First-principles data

Task: estimate the HSE result for WNbS2Te2 [Cm].
Answer: theoretical bandgap energy 0.0 eV

Task: estimate the BEEF-vdW result for WRh2Cu [I4/mmm].
Answer: DOS near EF (about ±0.2 eV) 0.482 states/eV per atom and mean Fermi velocity ⟨vF⟩ 5.252 10⁵ m/s

Task: estimate the AM05 result for Pb2Cd3STe4 [No. 160] (remark: doubtful: it includes the strain energy of another functional's geometry).
Answer: enthalpy of formation -0.3 eV/atom

Task: estimate the r²SCAN+SOC result for the Ag-La-Y compound AgLa2Y [No. 119] (lattice parameters set to MgLa2Y values) (remark: doubtful: the average over energy may be far from the value at the Fermi level itself, and can even change the other way).
Answer: DOS near EF (about ±0.2 eV) 1.680 states/eV per atom

Task: estimate the HSE result for the Zr-V-W compound ZrVW4 [No. 216].
Answer: DOS near EF (about ±0.2 eV) 0.429 states/eV per atom

Task: estimate the optB86b-vdW result for FeCo2Ga [Fm-3m].
Answer: magnetization M 1.2 Bohr magnetons per atom
Measurements on it find a saturation moment per atom of 1.29 μB.

Q: What does SevenNet-l3i5 (machine-learned potential) give for the Sc-Hf-Pt-Pd compound ScHfPtPd [No. 216]?
A: The lowest Γ-point phonon frequency excluding acoustic modes (imaginary reported as negative) is -73.54 cm⁻¹.

Task: estimate the r²SCAN result for Mg2Zn3SSe4 [No. 160] (under biaxial strain of -0.8% in the (10-10) plane).
Answer: theoretical minimum direct energy gap 2.166 eV

Q: What does PET-OMAD-S+D3(BJ) (machine-learned potential) give for Ga7As6Sb [No. 160]?
A: The modulus of rigidity (Hill average) is 36.14 GPa, the aggregate Young's modulus Y (VRH) is 91.87 GPa, the elastic stiffness c11 is 121.5 GPa, the elastic stiffness c12 is 41.94 GPa, the elastic stiffness c13 is 35.41 GPa and the elastic stiffness c33 is 133.5 GPa.

Task: estimate the GGA-PBEsol result for dinickel boride [No. 140] (+1.2% axial strain in the [001] direction).
Answer: DOS near EF (about ±0.2 eV) 0.595 states/eV per atom, energy difference ΔE with respect to the unstrained lattice 1.083 meV/atom and longitudinal stress in uniaxial tension (+) or compression (−) 3.476 GPa

Q: What does OFR2 give for the Ta-Ru-Co-Zn compound TaRuCoZn [No. 216]?
A: The enthalpy of formation is -0.3 eV/atom.

Task: estimate the GGA-PBEsol result for the Al-Zr-Ta compound AlZrTa [No. 67].
Answer: calculated density 8.914 g/cm^3, average nearest-neighbor distance ⟨dNN⟩ 2.787 Å, unit-cell edge length a 3.581 Å, lattice parameter b 4.683 Å, c-axis length 13.29 Å and average Al-site bond length (14 nearest neighbors) 3.054 Å

Q: What does PET-OMAD-S (machine-learned potential) give for VMo2P3 (vanadium molybdenum phosphide) [No. 155]?
A: The V/N is 14 Å³ per atom.

Q: What does r²SCAN give for AlB2-type hafnium diboride [No. 191]?
A: The unit-cell edge length a is 3.137 Å, the c-axis length is 3.479 Å, the calculated density is 11.21 g/cm^3, the average nearest-neighbor distance ⟨dNN⟩ is 2.044 Å and the average distance from Hf to its 12 nearest neighbors is 2.511 Å.
In experiments on HfB2 (P6/mmm), a = 3.142, c = 3.476 Å (hexagonal) and the density is 11.2 g/cm³ (ceramic, bulk density).

Task: estimate the AM05 result for the W-Nb compound W2Nb [No. 65].
Answer: DOS near EF (about ±0.2 eV) 0.429 states/eV per atom

Task: estimate the TM result for the Sm-Ir-Sn compound SmIr2Sn2 [No. 139].
Answer: enthalpy of formation -0.5 eV/atom

Task: estimate the GGA-PBEsol result for Mg2STe [No. 156] (-2% axial strain in the [0001] direction).
Answer: energy difference ΔE with respect to the unstrained lattice 1.538 meV/atom and longitudinal stress in uniaxial tension (+) or compression (−) -0.877 GPa

Q: What does DFT-LDA give for Sc3As2S [No. 71] (20 GPa)?
A: The V/N is 16 Å³ per atom.

Q: What does r²SCAN give for Y4CNO2 [No. 139]?
A: The enthalpy of formation is -2.3 eV/atom.

Q: What does PET-OMat-S (machine-learned potential) give for Be2PbS3 [P-3m1]?
A: The B0 is 80 GPa.

Q: What does RS-DDH give for aluminum niobate [No. 14]?
A: The theoretical minimum direct energy gap is 3.650 eV.

Task: estimate the DFT-LDA result for ScB3N4 [No. 215].
Answer: V/N 8 Å³ per atom

Q: What does DFT-LDA give for Li4MgN2 (lithium magnesium nitride) [No. 166]?
A: The enthalpy of formation is -0.7 eV/atom.

Q: What does r²SCAN give for Ca4S3Se [No. 123] (1 GPa)?
A: The V/N is 23 Å³ per atom.